Within r2SCAN with HSE06 band edges, F on O's site in CaZrGeO5 in P-1 (site 2i at 0.28 0.37 0.6, in the growth that favours it most) is found to have a formation energy in the +1 charge state with the Fermi level at the valence band maximum of -2.06 eV, a formation energy in the 0 charge state with the Fermi level at the valence band maximum of 2.32 eV and a formation energy in the -1 charge state with the Fermi level at the valence band maximum of 5.71 eV.